DFT results

At the DFT-LDA level, AlK2H5 in P4/mmm shows a volume of 14.2 Å³ per atom.

At the EAM (force field) level, Al2Ni in C2/m ((100) plane strained biaxially by +0.75%) shows a volume of 13.5 Å³ per atom.

According to PET-OMat-S (machine-learned potential), FeRh4 in R-3m has a bulk modulus of 174 GPa.

According to hybrid DFT (HSE06), Al2MnV in P4/mmm ((001) plane strained biaxially by +1.5%) has a density of states within about 0.2 eV of the Fermi level of 0.440 states/eV per atom, a spin polarisation near the Fermi level of -40.00 % and a largest spin moment on one atom of 3.318 μB.

According to r²SCAN+rVV10, BiSnPS6 in R3 has a calculated smallest direct gap of 1.010 eV.

At the DFT (r2SCAN) level, CsLuCl2Br2 in R3m (at 1.5 GPa) shows a volume of 31.9 Å³ per atom.

According to evGW0@r²SCAN, HgCdTl4Si2S8 in P-42m has an onset of strong absorption (10 per μm) of 3.099 eV, a reflectance at 589 nm of 21.46 %, a refractive index at 589 nm of 2.726, a refractive index at 193 nm of 2.442 and an extinction coefficient at 193 nm of 2.005.

At the DFT (PBEsol) level, VSc3C2P2 in P-3m1 shows a volume of 13.8 Å³ per atom.

According to SCAN, NbLi3S2Se2 in Cmm2 ((100) plane strained biaxially by +1.6%) (remark: doubtful) has a hole mass (harmonic mean over directions) of 1.936 m_e.

According to HSE06+D3(BJ), InTeBr in C2/m has a calculated smallest direct gap of 1.877 eV.

According to optB88-vdW, TiTa2Si3C6 in P3m1 ((11-20) plane strained biaxially by +3%) (remark: doubtful: the average over energy may be far from the value at the Fermi level itself, and can even change the other way) has a density of states within about 0.4 eV of the Fermi level of 0.314 states/eV per atom.

According to DFT (r2SCAN), Co2Ag2In3Sb3 in P3m1 (pressurized to 4 GPa) has a density of states within about 0.2 eV of the Fermi level of 0.470 states/eV per atom.

According to DFT-LDA, Cu2NbMg in Fm-3m (remark: without LO-TO splitting) has a top optical phonon of 325 cm⁻¹.

According to DD-RSH-CAM, Ag3SO4F in P-43m ((001) plane strained biaxially by -2.4%) has a calculated smallest direct gap of 5.707 eV.

At the DFT (r2SCAN) level, In5Ni in I4/mcm ((001) plane strained biaxially by -0.75%) shows a lattice constant a of 6.969 Å, a lattice constant c of 10.92 Å, a density of 7.927 g/cm³, a mean distance to the nearest neighbour of 2.830 Å, a shortest distance from Ni to its first shell of neighbours of 2.729 Å and a longest distance from Ni to its first shell of neighbours of 2.880 Å.

At the BEEF-vdW level, MnZn2Al6 in P-62c shows a density of states within about 0.4 eV of the Fermi level of 0.449 states/eV per atom, a spin polarisation near the Fermi level of -1.83 % and a largest spin moment on one atom of 1.566 μB.

According to DFT (PBEsol), Pt4CoFe3 in C2/m has a volume of 13.3 Å³ per atom.

According to DFT (PBEsol), YCuF6 in R-3m has a density of 5.079 g/cm³, a lattice constant a of 6.750 Å and a mean distance from the Y site to its 12 nearest neighbours of 2.505 Å.

At the DD-RSH-CAM level, ZrSi5N8 in I-4 shows a calculated band gap of 5.21 eV.

According to DFT (PBEsol), Hg5Mg5SrBa in Pmmm has a volume of 25.3 Å³ per atom.

According to MACE-MPA-0 (machine-learned potential), Sn2InAg4Sb in I4/mmm has an energy of formation of 0.14 eV per atom.

According to DFT (PBEsol), Co4Zr3Ta in Pmmm has a net moment of 0.09 μB per atom.

At the MS-PBEl level, Mo3HfC2N2 in C2/m shows a density of states within about 0.2 eV of the Fermi level of 0.227 states/eV per atom.

According to hybrid DFT (HSE06), Sn3CuAgAu7 in Imm2 has a density of states within about 0.4 eV of the Fermi level of 0.272 states/eV per atom.

At the N12 level, Ti4C5 in I4/m shows a calculated band gap of 0.00 eV.

According to vdW-DF, sulphur (S) in P21/c (pressurized to 2 GPa) has a mean electron mass of 1.26 electron masses.

According to DFT (r2SCAN), FeSi5 in I4/mcm (-3% biaxial strain in the (001) plane, other dimensions held) has a mean distance to the nearest neighbour of 2.324 Å, a shortest distance from Si to its first shell of neighbours of 2.293 Å and a longest distance from Si to its first shell of neighbours of 2.660 Å.

At the hybrid DFT (HSE06) level, Cd3MgSTe3 in P3m1 shows a calculated band gap of 1.63 eV.

According to DFT (r2SCAN), NiPdFe3Mn3 in Cmcm has a density of states within about 0.4 eV of the Fermi level of 0.767 states/eV per atom, a spin polarisation near the Fermi level of -42.51 % and a largest spin moment on one atom of 3.492 μB.

According to DFT (PBEsol), FeY2BiO6 in R3 (remark: not the ground state) has a hole mass (harmonic mean over directions) of 1.761 m_e, a shear modulus (Hill average) of 47.06 GPa, a Young's modulus (Hill average) of 126.8 GPa, an elastic constant C11 of 243.8 GPa, an elastic constant C12 of 138.3 GPa and an elastic constant C13 of 102.8 GPa.

At the DFT (r2SCAN) level, Sn2Pb2SeS3 in I4/mmm (constrained to the Ca2Sn2SeS3 lattice) shows a mean distance to the nearest neighbour of 2.887 Å and a mean distance from the Pb site to its 6 nearest neighbours of 2.913 Å.

According to hybrid DFT (HSE06), PtHgF6 in R-3 (-0.8% uniaxial strain along [0001]) has a calculated band gap of 3.68 eV.